Computed values

Within optB88-vdW, dimorphite (As4S3) is found to have a calculated bandgap of 1.79 eV.